First-principles data

2D α-In2Se3-like AlInSSe2 with the bottom-to-top atomic sequence Se-Al-S-In-Se, the polar form is the one with its fourfold metal below, in a form that is polar, but stacked as AbBaC, on the polar form's lattice | LDA (remark: not checked against measurements) | ΔE_tot w.r.t. the polar polymorph 3.36 meV per 5-atom cell
2D α-In2Se3-like GaInSeTe2 with the bottom-to-top atomic sequence Te-Ga-Se-In-Te, the polar form is the one with its fourfold metal below, in a form with sixfold metals and the middle anion centred (AbCaB), on its own relaxed lattice | r2SCAN (remark: not checked against measurements; the gap closes away from the polar form, so it's sensitive to the k-mesh) | ΔE_tot w.r.t. the polar polymorph 736.95 meV per 5-atom cell